r²SCAN predicts that ZrB2 [P6/mmm] (AlB2-type structure, in tension along [0001], other stresses relaxed) has a distance between the Zr-B neighbours that the load stretches most (at 27.5% tensile strain) of 2.874 Å, a distance between the Zr-B neighbours that the load stretches most (at 30% tensile strain) of 2.908 Å, a distance between the Zr-B neighbours that the load stretches most (at 32.5% tensile strain) of 2.941 Å, a distance between the Zr-B neighbours that the load stretches most (at 35% tensile strain) of 2.975 Å and a distance between the Zr-B neighbours that the load stretches most (at 37.5% tensile strain) of 3.009 Å.